First-principles data

Within RPA@PBEsol//r2SCAN+rVV10, TiCl4 precursor or reactant on an unpassivated monoclinic HfO2(-111) surface (associative (non-dissociative) adsorption at 0.76 nm⁻²) (remark: not checked against measurements) is found to have an adsorption energy E_ads (negative = exothermic) of -2.87 eV.
Within ωB97M-V//r2SCAN+rVV10, SiHMe(OEt)2 adsorbed on α-cristobalite SiO2(101) with 4.9 single silanols per nm² (associative (non-dissociative) adsorption at 0.61 nm⁻²) (remark: the same calculation in r2SCAN+rVV10 missed its lab check) is found to have an adsorption energy E_ads (negative = exothermic) of -1.06 eV.